{"compound": "CdZnGeO₄", "space_group": "Cm", "method": "MACE-MPA-0 (machine-learned potential)", "shear modulus (Hill average) [GPa]": 29.67, "Young's modulus (Hill average) [GPa]": 82.97, "Poisson's ratio (Hill average)": 0.398}
{"compound": "In₄Ga₃AlSe₈", "space_group": "P-42m", "system": "indium-site cadmium, 1 in every 8 substituted", "method": "r2SCAN+rVV10", "substitution energy [eV]": 0.7}